{"compound": "aqueous species Au(C2H8N2)(H2O)2³⁺", "system": "square planar, singlet, ligand bound by 2 amine N; ligand, in any protonation state: ethylenediamine", "method": "ωB97M-V/SMD//B3LYP-D4 with no outer waters", "Au–ligand Wiberg bond order (amine N donor)": 0.54, "Au–OH2 Wiberg bond index": 0.30}